* SrCa(CO3)2 [Pmc21]: r2SCAN B/G 2.50, speed of longitudinal sound waves 5.92 km s⁻¹, transverse acoustic velocity 3.03 km s⁻¹, average sound speed v_avg 3.39 km s⁻¹, Debye temperature 437 K, lower limit of lattice thermal conductivity 1.2 W m⁻¹ K⁻¹
* Na₂PtO₃ [#70]: r2SCAN B/G 1.76, speed of longitudinal sound waves 5.30 km s⁻¹, transverse acoustic velocity 3.01 km s⁻¹, average sound speed v_avg 3.35 km s⁻¹, Debye temperature 447 K, lower limit of lattice thermal conductivity 1.3 W m⁻¹ K⁻¹